When CsIrTe2 (space group R-3m, No. 166) (uniaxial strain ∥ [0001]: +2.25%, transverse dimensions constant) is calculated with r²SCAN+D3(BJ)-ATM (remark: doubtful), the static relative permittivity is 13.4.
When Cd2Zn3S2Se3 (space group Imm2, No. 44) is calculated with PBEsol (remark: doubtful), the static relative permittivity is 10.4.
We ran PBEsol on Ba2ZrPbO6 (space group Fm-3m, No. 225) (under uniaxial strain of +1% in the [111] direction) and found that its static relative permittivity is 52.8.
We ran PBEsol on Ca2NI (space group P63/mmc) (+2% biaxial strain in the (10-10) plane) and found that its static relative permittivity is 15.9.
We ran PBEsol on Cs2KRbAu2P2 (space group Pm, No. 6) (remark: doubtful) and found that its static relative permittivity is 14.9.
We ran r²SCAN on Li2MgZnH6 (space group R3, No. 146) (P = 3 GPa) and found that its static relative permittivity is 12.6.
When Zn6Se2TeS3 (space group P1, No. 1) is calculated with PBEsol, the static relative permittivity is 10.1.
When CsBe4P3 (space group P4/mmm) (+2% uniaxial strain along [100], other dimensions held) is calculated with PBEsol (remark: doubtful), the static relative permittivity is 16.5.
We ran PBEsol on MgCd2ZnS4 (space group P-42m) and found that its static relative permittivity is 8.7.
When Rb2CaThO4 (space group P2/m) (+3.6% biaxial strain in the (010) plane) is calculated with r²SCAN, the static relative permittivity is 16.9.
When CsScS2 (space group R3m, No. 160) is calculated with r²SCAN, the static relative permittivity is 13.9.
We ran r²SCAN on LiVSe3 (space group Cm, No. 8) (remark: doubtful) and found that its static relative permittivity is 9.9.
We ran PBEsol on ilmenite CdSnO3 (space group R-3) (+0.75% uniaxial strain along [11-20]) (remark: doubtful) and found that its static relative permittivity is 12.9.
When PbB2ZrS3O3 (space group P1, No. 1) is calculated with PBEsol, the static relative permittivity is 19.5.
We ran PBEsol on Fr2RbH3 (space group I4/mmm, No. 139) and found that its static relative permittivity is 11.6.
When MgY4Se7 (space group Cm, No. 8) is calculated with PBEsol (remark: doubtful), the static relative permittivity is 20.4.
Measurements on unstrained SrHfO3 (Pnma) find a static permittivity of 31 (ceramic, at 1 MHz). When SrHfO3 (strontium hafnate) (space group Cmcm, No. 63) (biaxial ε∥ = +2%, (001) plane) is calculated with PBEsol, the static relative permittivity is 49.6.
When unstrained BP (cubic, F-43m) is measured, the static permittivity is 11 (298 K). When wurtzite boron phosphide (under uniaxial strain of -3.6% in the [0001] direction) is calculated with LDA, the static relative permittivity is 9.4.
We ran PBEsol on Sr2AuO2Br (space group R-3m) (on the lattice of Ba2AuO2Br) and found that its static relative permittivity is 13.1.
When CsPbO6I (space group P312, No. 149) (P = 10 GPa) is calculated with PBEsol, the static relative permittivity is 9.3.
When K2PdF3Cl (space group Amm2, No. 38) is calculated with r²SCAN, the static relative permittivity is 5.1.
When MgLiAgTiSe4 (space group I-4, No. 82) is calculated with r²SCAN, the static relative permittivity is 9.5.
We ran PBEsol on AgRb2GaF6 (space group P-3m1, No. 164) and found that its static relative permittivity is 6.2.
When chalcopyrite silver aluminum selenide (uniaxial strain ∥ [001]: +2%, transverse dimensions constant) is calculated with PBEsol (remark: doubtful), the static relative permittivity is 9.8.